Calculated properties

crystal	space group	case	functional	remark	highest-frequency Γ mode without LO–TO splitting [cm-1]
AlC2Nb	P-6	-	PET-OMat-S (machine-learned potential)	without LO-TO splitting	654
Cr3Hf2N6Zr	Amm2	-	PET-OMat-S (machine-learned potential)	without LO-TO splitting	691
H2LiMg	P4/mmm	-	vdW-DF	without LO-TO splitting	1385
B2Te5	I4/m	-	GGA-PBEsol	without LO-TO splitting	633
GaNbC2	P63mc	-	GGA-PBEsol	without LO-TO splitting	814
defect chalcopyrite HgAl2Se4	I-4	+3% biaxial strain in the (110) plane	GGA-PBEsol	without LO-TO splitting	361
Si4Ti2VZr	Pmm2	-	SevenNet-l3i5 (machine-learned potential)	doubtful: it relaxed to a cell whose proportions differ from the given one's by over 8%; without LO-TO splitting	405
NbP2Ta	Imm2	+0.5% biaxial strain in the (010) plane	PET-OMat-S (machine-learned potential)	without LO-TO splitting	380
HfSi2Zr	Cmmm	-	PET-OMAD-S (machine-learned potential)	without LO-TO splitting	333
HgS2Zn	P3m1	+1.5% uniaxial strain along [11-20]	GGA-PBEsol	without LO-TO splitting	324
AlCu2InO4	C2/m	-1% biaxial strain in the (001) plane	GGA-PBEsol	without LO-TO splitting	722
GeN4Sn2	P21/m	+3.6% shear strain between [100] and [010]	MACE-MPA-0 (machine-learned potential)	without LO-TO splitting	746
RuWCN	Pmm2	-	SevenNet-l3i5 (machine-learned potential)	without LO-TO splitting	656
AlCoIrNi	Pmmm	-	PET-OMat-S (machine-learned potential)	without LO-TO splitting	336
AlH2F	P4/mmm	-	r²SCAN	without LO-TO splitting	2021
MoS4W	-	two-dimensional crystal, -0.5% biaxial strain in its plane	Stillinger-Weber (force field)	without LO-TO splitting	498
ClFLi2	P4/mmm	+1.5% uniaxial strain along [100]	PBE+D3(BJ)	doubtful; without LO-TO splitting	535
Pb3S2Se	Immm	-1.5% uniaxial strain along [100]	optB88-vdW	without LO-TO splitting	196
B2NP	R3m	+0.8% uniaxial strain along [0001]	PET-MAD-S 1.6 (machine-learned potential)	without LO-TO splitting	994
cubic perovskite caesium cadmium fluoride	Pm-3m	-	PET-MAD-S 1.6+D3(BJ) (machine-learned potential)	without LO-TO splitting	390
Bi2GaY	P3m1	-	MACE-MPA-0 (machine-learned potential)	without LO-TO splitting	140
PdAgAl4	P4/mmm	-	PET-OMat-S (machine-learned potential)	without LO-TO splitting	313
Al2GaInN4	I-4	-	LDA	without LO-TO splitting	721
MoTi	Cmmm	+1% uniaxial strain along [010]	SevenNet-l3i5 (machine-learned potential)	without LO-TO splitting	225